Calculated properties

HSE06 on r²SCAN geometries predicts that an O atom (bonded to 3 In and 1 Ga; 3.18 Å from the defect) at interstitial H (charge +1; as a hydroxyl; nearest metals In at 2.6 Å, In at 2.7 Å, In at 2.7 Å, Zn at 2.7 Å and Zn at 3.6 Å) in low-density amorphous InGaZnO4 (5.24 g/cm³) (remark: such values missed their lab check; a learned potential made the glass) has a quadrupole coupling C_Q of ¹⁷O of -2.58 MHz.
HSE06 on r²SCAN geometries gives an O atom (bonded to 2 In and 2 Zn; to 1 In and 2 Zn without the defect; 2.63 Å from the defect) at an O vacancy holding two H (charge 0; as two H on metals; the missing O was bonded to 4 In; nearest metals In at 2.1 Å, In at 2.2 Å, In at 2.7 Å, In at 3.0 Å and In at 3.5 Å) in amorphous In-Zn-O with In:Zn = 2:1 (remark: such values missed their lab check; a learned potential made the glass; the structure isn't a minimum in HSE06) a quadrupole coupling C_Q of ¹⁷O of -3.76 MHz.
HSE06 on r²SCAN geometries gives an O atom (bonded to 1 In and 2 Ga; 3.43 Å from the defect) at an O vacancy (charge 0; the missing O was bonded to 3 In and 1 Ga; nearest metals Ga at 1.7 Å, In at 2.0 Å, In at 2.5 Å, In at 2.7 Å and In at 3.2 Å) in amorphous In-Ga-O with In:Ga = 1:1 (remark: such values missed their lab check; a learned potential made the glass; it may ionize in a larger cell) a quadrupole coupling C_Q of ¹⁷O of 5.08 MHz.
r²SCAN with semicore states gives an O atom (bonded to 1 In, 1 Ga and 1 Zn at 1.83 to 2.16 Å) in amorphous In-Ga-Zn oxide (In:Ga:Zn = 1:3:2) (defect-free, quenched sample 2) (remark: such values missed their lab check; a learned potential made the glass) a quadrupole coupling C_Q of ¹⁷O of 4.67 MHz.
HSE06 on r²SCAN geometries predicts that an O atom (bonded to 1 In, 1 Ga and 1 Zn; to 2 In, 1 Ga and 1 Zn without the defect; 3.72 Å from the defect) at an O vacancy holding one H (charge +1; as H on metal; the missing O was bonded to 1 In and 2 Ga; nearest metals Ga at 1.9 Å, In at 2.0 Å, Ga at 2.9 Å, In at 3.1 Å and Zn at 3.3 Å) in a-In–Ga–Zn–O with cation ratio In:Ga:Zn = 1:2:1 (remark: such values missed their lab check; a learned potential made the glass; includes a lasting rearrangement of the glass; the sign means little, as η is near 1) has a quadrupole coupling C_Q of ¹⁷O of 2.63 MHz.
r2SCAN predicts that an O atom (bonded to 4 In at 2.16 to 2.32 Å) in a-In–Ga–Zn–O with cation ratio In:Ga:Zn = 10:1:1 (quenched, defect-free, sample ID 2) (remark: such values missed their lab check; a learned potential made the glass) has a quadrupole coupling C_Q of ¹⁷O of 2.62 MHz and a field-gradient asymmetry η of 0.13.
HSE06 on r²SCAN geometries gives an O atom (bonded to 3 Zn; to 4 Zn without the defect; 1.61 Å from the defect) at an O vacancy holding one H (charge +1; as H on metal; the missing O was bonded to 4 Zn; nearest metals Zn at 2.1 Å, Zn at 2.3 Å, Zn at 2.4 Å, Zn at 2.6 Å and Zn at 3.3 Å) in amorphous In-Ga-Zn oxide (In:Ga:Zn = 1:1:4) (remark: such values missed their lab check; a learned potential made the glass; includes a lasting rearrangement of the glass) a quadrupole coupling C_Q of ¹⁷O of 4.44 MHz.
r2SCAN gives an O atom (bonded to 2 In and 1 Ga; 3.26 Å from the defect) at an O vacancy (charge 0; the missing O was bonded to 2 In and 1 Ga; nearest metals In at 1.8 Å, In at 2.3 Å, Ga at 2.6 Å, Ga at 3.0 Å and Ga at 3.3 Å) in a-In–Ga–Zn–O with cation ratio In:Ga:Zn = 3:2:1 (remark: such values missed their lab check; a learned potential made the glass; it may ionize in a larger cell) a quadrupole coupling C_Q of ¹⁷O of 4.68 MHz and a field-gradient asymmetry η of 0.69.
HSE06 on r²SCAN geometries predicts that an O atom (bonded to 1 In, 2 Ga and 1 Zn at 1.88 to 2.10 Å) in a-In–Ga–Zn–O with cation ratio In:Ga:Zn = 2:2:1 (quenched, defect-free, sample ID 7) (remark: such values missed their lab check; a learned potential made the glass) has a quadrupole coupling C_Q of ¹⁷O of 4.04 MHz.
r²SCAN with semicore states gives an O atom (bonded to 2 In and 1 Ga at 1.83 to 2.15 Å) in amorphous In-Ga oxide (In:Ga = 2:1) (defect-free, quenched sample 1) (remark: such values missed their lab check; a learned potential made the glass) a quadrupole coupling C_Q of ¹⁷O of 5.22 MHz.
LAK on r²SCAN geometries predicts that an O atom (bonded to 3 Ga; 2.69 Å from the defect) at an O vacancy (charge +2; the missing O was bonded to 2 Ga and 1 Zn; nearest metals Zn at 2.6 Å, Ga at 2.9 Å, Ga at 3.0 Å, Ga at 3.1 Å and Ga at 3.2 Å) in amorphous Ga-Zn-O with Ga:Zn = 2:1 (remark: such values missed their lab check; a learned potential made the glass) has a quadrupole coupling C_Q of ¹⁷O of 5.25 MHz.
LAK on r²SCAN geometries gives an O atom (bonded to 1 In, 1 Ga and 2 Zn; to 2 In and 2 Zn without the defect; 2.65 Å from the defect) at an O vacancy (charge +2; the missing O was bonded to 1 In, 1 Ga and 1 Zn; nearest metals Zn at 2.2 Å, In at 2.2 Å, Ga at 2.3 Å, Zn at 3.3 Å and In at 3.4 Å) in a-In–Ga–Zn–O with cation ratio In:Ga:Zn = 4:2:3 (remark: such values missed their lab check; a learned potential made the glass) a quadrupole coupling C_Q of ¹⁷O of 2.52 MHz.